trigonal CoPbO₆At (space group P312), (112̄0) surface plane, film thickness 7.8 Å / HSE06 / ionization energy: 6.9 eV
monoclinic HfSn₂S₄Se₂ (space group C2/m), freestanding sheet, thickness of 2 layers / LDA / ionization energy: 6.1 eV
hexagonal CdO (space group P6₃/mmc), (0001) surface plane, film thickness 9.5 Å / r2SCAN / ionization energy: 5.5 eV
monoclinic CsKO (space group C2/m), (001) surface plane, film thickness 6.8 Å / HSE06 / ionization energy: 2.5 eV
CaZrP2 (space group R3m), (11-20) surface, 3.8 Å film / PBEsol / ionization energy: 4.3 eV
monoclinic Cu₂InAlS₂Se₂ (space group C2), (100) surface plane, film thickness 13.8 Å / HSE06 / ionization energy: 5.5 eV
monoclinic ScCuSSe (space group C2/m), (100) surface plane, film thickness 12.4 Å / PBEsol / ionization energy: 4.7 eV
MoO₂Cl₂, freestanding sheet / PBEsol / ionization energy: 8.0 eV
YGaI4 (space group C2/m), sheet, 1 layer / TASK / ionization energy: 5.6 eV
tetragonal Mg₂SnSiP₄ (space group I4̄), (100) surface plane, film thickness 11.6 Å / r2SCAN / ionization energy: 5.2 eV
ordered WS₁.₅Te₀.₅, vanadium-for-tungsten substitution (next to 5 S and 1 Te) in a sheet, site fraction 1/12 / r2SCAN+rVV10 (remark: doubtful) / ionization energy: 5.9 eV
ε-In₂S₃, (112̄0) surface plane, film thickness 6.6 Å / PBEsol+D3(BJ) / ionization energy: 6.0 eV
monoclinic Mg₂TaN₃ (space group C2/c), (110) surface plane, film thickness 5.0 Å / r2SCAN / ionization energy: 4.6 eV
rhombohedral K₅AuP₂ (space group R3̄m), (112̄0) surface plane, film thickness 8.3 Å / HISS+SOC / ionization energy: 2.6 eV
GaAl3P2Sb2 (space group Cm), (010) surface, 8.2 Å film / r2SCAN / ionization energy: 5.4 eV
anatase (TiO₂), (110) surface plane, film thickness 4.0 Å / HSE06 / ionization energy: 7.0 eV; vs experiment: TiO2 (anatase, I41/amd): ionisation energy = 7.3 eV (valence band maximum relative to vacuum)
CaAg2S2 (space group P-3m1), (11-20) surface, 6.2 Å film / r2SCAN / ionization energy: 4.9 eV
orthorhombic Ba₂PbF₆ (space group Immm), (100) surface plane, film thickness 6.4 Å / LDA / ionization energy: 5.7 eV
monoclinic Sr₂ScBiO₆ (space group P2₁/c), (010) surface plane, film thickness 8.7 Å / PBEsol / ionization energy: 6.0 eV
tetragonal LiAgMoO₄ (space group I4̄), (100) surface plane, film thickness 7.6 Å / r2SCAN / ionization energy: 7.1 eV
monoclinic Ba₂GeO₂Te₂ (space group P2₁/m), (010) surface plane, film thickness 6.4 Å / HSE03 / ionization energy: 5.4 eV
monoclinic ZrTeS₄ (space group P2/m), freestanding sheet, thickness of 4 layers / HSE06+D3 / ionization energy: 6.2 eV
trigonal HgZn₂Se₂Te (space group P3m1), (112̄0) surface plane, film thickness 8.4 Å / MS0 / ionization energy: 5.6 eV
CaFAt, freestanding sheet / PBEsol / ionization energy: 5.7 eV
Zr4SnSe10, sheet / r2SCAN+rVV10+SOC / ionization energy: 6.0 eV
monoclinic ordered PtSe₁.₅Te₀.₅ (space group Pm), freestanding sheet, 1-layer slab / r2SCAN+D3(BJ)+SOC (remark: doubtful) / ionization energy: 5.0 eV
ZnTe (space group P42/mnm), (100) surface, 7.4 Å film / r2SCAN / ionization energy: 5.4 eV; vs experiment: ZnTe (F-43m): ionisation energy = 5.79 eV
RbAlSbH (space group R3m), (11-20) surface, 8.7 Å film / PBEsol / ionization energy: 3.8 eV
HgZn2SSe2 (space group I-4m2), (100) surface, 6.0 Å film / AM05 / ionization energy: 5.3 eV
tetragonal CdZn₂O₃ (space group I4̄m2), (100) surface plane, film thickness 9.9 Å / WC / ionization energy: 5.3 eV
rhombohedral Cd₂Zn₃S₂Se₃ (space group R3m), (112̄0) surface plane, film thickness 8.0 Å / r2SCAN+D4 / ionization energy: 6.1 eV
ordered Zr₀.₇₅Ti₀.₂₅S₂, freestanding sheet / HSE06 / ionization energy: 7.0 eV